DFT results

Within r2SCAN, a Ga atom (bonded to 4 O; 2.78 Å from the defect) at an O vacancy holding one H (charge -1; as H on metal; the missing O was bonded to 2 In and 2 Zn; nearest metals In at 1.7 Å, Zn at 1.8 Å, In at 2.1 Å, Zn at 2.3 Å and Ga at 3.4 Å) in low-density amorphous InGaZnO4 (5.24 g/cm³) (remark: not checked against measurements; a learned potential made the glass; it may ionize in a larger cell; metals trap two of the electrons, and in HSE06 such forms are almost never as stable as charge +1; without the cell's charged background, about 0.2 eV higher per unit of positive charge; with the core hole its sign may differ) is found to have an initial-state Ga 1s binding-energy shift (relative to its element's mean in the defect-free film) of 0.02 eV and an initial-state Ga 1s binding-energy shift (relative to the same atom without the defect) of 0.11 eV.